Calculated properties

## bare tetragonal SrTiO3(001), TiO2-ended, ordered monolayer of the amine C4H11N (R-NH2 → RNH2*, R = butyl)
optB88-vdW on rev-vdW-DF2 geometries results
remark: this kind of calculation missed its lab check
grafting density that minimizes the energy per molecule (candidates 3.3 and 4.95): 3.30 molecules/nm²

## a free-standing (100) film of 8 cation layers cut from rock salt (Fm-3m) AlN, 2×2 cell, with 2 H2O taken up on each face per 32 Å² cell
LDA on r2SCAN+rVV10 geometries results
remark: not checked against measurements; it may have no barrier to the lower form; sensitive to the arrangement of H; only metastable
vacuum-level difference ΔE_vac between the two sides (absolute value): 0.00 eV

## aniline adsorbed on β-Si3N4(0001) with 6.0 Si-H and 6.0 NH per nm², coverage 0.67 per nm², intact
r2SCAN+rVV10 results
shortest H···N hydrogen-bond distance (surface N-H donor): 2.13 Å

## reaction Al(CH3CH(CH2)CH3)(Cp)* → Al(CH3CH(CH2)CH3)* + (Cp)* on Al-terminated NiAl(100)
harmonic transition-state theory on optB88-vdW//rev-vdW-DF2 results
remark: the same calculation in rev-vdW-DF2 missed its lab check on barriers; no saddle, as the path falls straight to the products
log10 of the reverse rate constant in s⁻¹ at 300 °C, per site at unit coverages: 1.4

## (101)-oriented alpha-cristobalite SiO2 with 4.9 Q3 Si-OH surface sites per nm², band of the N-H stretch of hydrogen-bonded NH2 bonded to Mo (one mode per cell) at the reacting site after the step O-MoOCl3* + NH3 → O-MoOCl2(NH2)* + HCl (earlier: MoOCl4 binds at O-H and loses Cl as HCl), 1.6 nm² cell
r2SCAN+rVV10 results
remark: such values missed their lab check in r2SCAN+rVV10; the product may have lower forms
harmonic frequency ω: 3276 cm^-1
harmonic freq. (deuterated, H → D): 2381 cm^-1

## monoclinic ZrO2 in P21/c, substitutional Nb on the Zr site (Nb_{Zr}), charge 0, spin 1/2, about C1 symmetry
r2SCAN on HSE06 geometries results
combined contribution of all niobium atoms to the net spin magnetisation: 0.74 electrons
combined contribution of all oxygen atoms to the net spin magnetisation: 0.19 electrons
combined contribution of all zirconium atoms to the net spin magnetisation: 0.07 electrons

## amorphous oxide with a metal composition of In:Ga:Zn = 3:2:1, Zn atom (neighbours O at 1.85, 1.92 and 1.94 Å; nearest metal Ga at 2.90 Å; 2.46 Å from the defect) at an O vacancy (charge +2; the missing O was bonded to 3 In and 1 Zn; nearest metals In at 2.3 Å, In at 2.3 Å, Zn at 2.5 Å, In at 2.5 Å and Ga at 3.4 Å)
r2SCAN results
remark: not checked against measurements; a learned potential made the glass; includes a lasting rearrangement of the glass; without the cell's charged background, about 0.2 eV higher per unit of positive charge; with the core hole its sign may differ
Zn 1s XPS binding energy shift (initial-state approximation) referenced to the mean of all Zn sites in the defect-free film: 0.68 eV
initial-state Zn 1s core-level binding energy shift relative to the same atom in the defect-free structure: 0.53 eV

## gaseous Ga(O2CH)3, name: tris(formato)gallium
binary-encounter-Bethe (BEB) theory on G0W0 levels//ωB97X-D3(BJ) results
remark: not checked against measurements
total cross section for ionization by electron impact at 100 eV: 17.4 Å²
total cross section for ionization by electron impact at 200 eV: 15.3 Å²
total cross section for ionization by electron impact at 500 eV: 9.81 Å²
total cross section for ionization by electron impact at 1000 eV: 6.21 Å²

## HfS2 (P-3m1) with Br on 5.56% of the S sites (1.7×10²¹ cm⁻³), bulk layered crystal, periodic array of neutral dopants, at the undoped r2SCAN+rVV10 lattice, no spin-orbit coupling
HSE06 on r2SCAN+rVV10 geometries results
remark: this method missed its lab check
calculated energy gap change due to doping, between the band edges of host character: 0.067 eV

## monoclinic HfO2 in P21/c, vacancy of Hf next to a vacancy of O, on the O site with 3 Hf neighbours at a mean 2.08 Å, net spin 2 μB at charge +2 and 1 μB at charge +1
r2SCAN + one-dimensional multiphonon theory with HSE06 coupling results
remark: one charge would lose its carrier to a band; the host also self-traps holes; from an extrapolated curve; such values missed their lab check badly, and real capture can be far faster
direct nonradiative multiphonon hole capture cross section at T = 300 K, initial charge state +1: 7.3e-22 cm²

## Cl_i near the a-Al2O3/a-InGa3Zn2O8 interface, 1.3 Å into the amorphous InGa3Zn2O8 from interface 2, bonded to 1 Ga + 1 In + 1 Zn at charge +1, bonded to 1 Ga + 1 Zn at charge -1
HSE06 results
remark: one site in one model; the defect moves or rebonds away from this site; this method missed its lab check
one third of the trace of the 17O hyperfine tensor A, atom with the most spin, charge state 0: -55.2 MHz

## (CH3)3CNH2 adsorbed on Ru(0001) precovered with 1,5-cyclooctadiene at 1.3 molecules per nm², 1.59 nm² cell, cod: 1,5-cyclooctadiene
rev-vdW-DF2 results
Bader net charge Q_ads: 0.05 e
adsorption-induced work function change: -0.41 eV
highest harmonic vibrational frequency of the adsorbate: 3312 cm^-1

## a single W adatom on Cu(100) with Zn in a quarter of its top layer
r2SCAN+rVV10 results
remark: functionals disagree on its spin; the added element's arrangement is assumed
nearest Cu neighbor distance in the transition-state geometry of the most favorable hop: 2.41 Å
perpendicular height at the transition state for the most favourable hop, referenced to the clean surface's highest atom: 1.93 Å
Bader charge at the saddle point of the lowest-barrier hop: 0.17 e
abs(ms) of the adatom from Hirshfeld partitioning, saddle point of the lowest-barrier hop: 4.01 μ_B

## hydroxylated (0001) surface of wurtzite ZnO with 5.6 bridging OH groups per nm², surface O atom (bonded to Zn, and to C of the adsorbate; accepting an H bond from O; 0.7 Å above the adsorbate-free surface's top heavy atom) beside reacted HCOOH (split into OH (on Zn) and CHO (on O and Zn)), coverage 0.92 per nm²
r2SCAN ΔSCF on r2SCAN+rVV10 geometries results
remark: the slab has an unscreened polarization field; other products may be lower
screening component of the substrate-referenced oxygen 1s binding-energy shift: 1.26 eV

## the reaction CH3N(CH2)CH3* → CH3N(CH)CH3* + H* on Al-terminated D023-ZrAl3(110)
RPBE//rev-vdW-DF2 results
activation energy (Ea) relative to the adsorbed reactant state: 1.60 eV

## activated complex in the gas-phase protolytic reaction between SiCl(CH3)3 and CH3CH2OH that yields Si(CH3)3(OCH2CH3) and HCl, singlet path
ωB97X-D3(BJ) results
breaking silicon–chlorine bond distance: 2.38 Å
MBO(Si–Cl) for the breaking bond: 0.71
breaking hydrogen–oxygen bond distance: 0.98 Å
MBO(H–O) for the breaking bond: 0.86
forming Si–O bond length: 2.06 Å
BO_Mayer(Si–O) of the forming bond: 0.48

## O_i near the a-ZrO2/a-Al2O3 interface, 4.4 Å into the amorphous ZrO2 from interface 2, bonded to 2 O + 1 Zr at charge +2, bonded to 3 Zr at charge -2
HISS results
remark: one site in one model; the glass itself may hold the carrier; the same calculation in HSE06 missed its lab check
(+2/+1) charge transition level above the a-ZrO2 VBM: 0.77 eV

## subsurface interstitial O in the TiN(100) slab, 1.4 O atoms/nm², most stable site up to 2.15 Å deep
RPBE on rescaled rev-vdW-DF2 geometries results
remark: the same calculation in rev-vdW-DF2 missed its lab check on pure metals; a host atom moved far off its site
absorption energy (O referenced to gas-phase H2O − H2, negative = exothermic): 2.95 eV
ΔE relative to on-surface O: 3.40 eV

## aqueous reaction SiF3-NHSiF3 + OH⁻ (Si–N scission, SiN_x cluster model), 3 further explicit waters, etchant at 1 mol/L, associative path
ωB97M-V/C-PCM//B3LYP-D4 results
remark: this method missed its lab check; in ωB97M-V/SMD it lies below a neighboring minimum, so is no barrier from that side
G(TS2) − ΣG(isolated reactants) for the Si–O bond-forming step at 25 °C: -73.1 kJ/mol

## •C≡Si3 defect near the interface of SiO2 on polar-face 4H-SiC in model 4, 0.9 Å into the 4H-SiC from interface 2, the C face, (000-1), of 4H-SiC against SiO2
HISS results
remark: one site in one model; the same calculation in HSE06 failed its lab check
Et − Ev (0/-1), 4H-SiC: 2.11 eV

## near-interface Ga_Hf in an a-HfO2/a-InGa3Zn2O8 stack, 6.1 Å into the amorphous HfO2 from interface 1, at a site bonded to 7 O
TASK results
remark: one site in one model; includes a wider rearrangement of the stack; involves a charge at which the stack's own anions bond to each other; the same calculation in HSE06 missed its lab check
effective electron correlation energy, U_eff, of the defect in charge state +1: 0.48 eV
effective electron correlation energy, U_eff, of the defect in charge state 0: -0.66 eV

## clean (111) surface of Ir, reaction Ti(NMe2)4 → Ti(NMe2)3* + NMe2* (dissociative adsorption), 1.02 nm² cell
r2SCAN+rVV10 results
remark: crowded by its periodic images; the saddle may be that of another motion
net Bader charge of the reacting Ti atom at the saddle point: 1.93 e
net Bader charge of the reacting N atom at the saddle point: -0.98 e

## α-Al2O3, C–Cu complex (C_{O}–Cu_{i}), charge -1
r2SCAN results
remark: such values missed their lab check
ΔEB(O 1s) w.r.t. perfect bulk (initial-state approx., 1 atom, 3.6 Å from defect center): -0.59 eV

## perovskite SrHfO3 with 1 Bi and 1 Li both substituting for Sr per 8 formula units, lowest arrangement found, stress-free, space group Pm, pseudocubic axes a ≤ b ≤ c
r2SCAN+rVV10 results
remark: this method missed its lab check; the cell is polar, so this may be a frozen ferroelectric's response
polar soft-mode frequency ωSM along a: 68 cm^-1
soft-mode frequency (E ∥ b): 237 cm^-1
soft phonon frequency for polarization along c: 31 cm^-1
proportion of the ionic dielectric response along a arising from the soft phonon: 0.15
relative contribution of the soft mode to the lattice dielectric constant along b: 0.11
c-axis soft-mode contribution normalized to the c-axis ionic dielectric constant: 0.66

## silicon–fluorine bond cleavage in Si(OH)3-F by H3PO4 under aqueous conditions, 3 further explicit waters, etchant at 1 mol/L, associative path
PBE0-D3(BJ)/SMD//B3LYP-D4 results
remark: this method missed its lab check
Gibbs free energy change for forming the intermediate adduct from the separated reactants at 25 °C: 16.1 kJ/mol

## diffusion of the pair of substitutional B and a vacancy on Si sites along the (101) twin boundary in C54 TiSi2, with a the shortest axis and c the longest
r2SCAN results
remark: not checked against measurements
ΔE_seg (reference: same defect in bulk TiSi2, negative = segregation favored): -1.42 eV

## single O vacancy in the near-interface region of an amorphous SiO2/(010)-oriented β-Ga2O3 structure, 0.9 Å into the β-Ga2O3 from interface 1, at a site bonded to 3 Ga
HSE06 results
remark: one site in one model
net spin magnetic moment in charge state +1: 1 μ_B
nearest Ga–Ga spacing across the vacancy for q = +1: 3.34 Å
maximum on-site spin moment from Hirshfeld partitioning, on Ga, charge state +1: 0.49 μ_B

## interstitial O near the interface of amorphous SiO2 on amorphous InGaZnO4, 4.7 Å into the amorphous InGaZnO4 from interface 1, bonded to 1 Ga + 1 In + 1 O at charge +2, bonded to 2 Ga + 2 In at charge -2
TASK results
remark: one site in one model; shallow levels aren't counted; includes a wider rearrangement of the stack; the defect moves or rebonds away from this site
energetically favored charge state with the Fermi level at the top of the valence band of amorphous InGaZnO4: 0.00 e
defect charge state with the Fermi level at the conduction band edge of amorphous InGaZnO4: -2 e

## magnesium zinc selenide (MgZn3Se4) in P-43m, substitutional Ir on the Mg site (Ir_{Mg}), an ordered alloy, with the pure elements as reservoirs
rev-vdW-DF2 with HSE06 band edges results
remark: not checked against measurements
defect formation energy at mid-gap: 4.84 eV
favored charge state for the Fermi level at the gap center: 0.00 e

## gaseous SOBr, name: bromooxosulfur
G0W0@ωB97X-D3(BJ)//ωB97X-D3(BJ) results
remark: not checked against measurements
binding energy of occupied level 13, counted from the highest, with levels of like energy grouped: 20.7 eV
binding energy of occupied level 14, counted from the highest, with levels of like energy grouped: 21.5 eV
binding energy of occupied level 15, counted from the highest, with levels of like energy grouped: 25.6 eV
binding energy of occupied level 16, counted from the highest, with levels of like energy grouped: 32.6 eV
binding energy of occupied level 17, counted from the highest, with levels of like energy grouped: 33.3 eV

## amorphous Ga-Zn oxide (Ga:Zn = 1:2), mean spectrum of 8 random O atoms, defect-free, quenched sample 5, 1 eV broadening, energy scale calibrated to ZnO's measured peak
LAK with a full core hole on r2SCAN geometries results
remark: not checked against measurements; a learned potential made the glass
absorption cross-section at the only O K-edge peak: 1.10 Mb

## 2 Sc_Mg + 2 Li_Mg in 16-formula-unit rock-salt MgO, lowest arrangement found, stress-free, space group C2/m, pseudocubic axes a ≤ b ≤ c
LDA results
remark: not checked against measurements
unit-cell dimension a: 4.161 Å
unit cell parameter b: 4.193 Å
lattice parameter c: 4.193 Å
V/f.u.: 18.29 Å3
largest cell-angle deviation Δθ_max from 90°: 0.1 °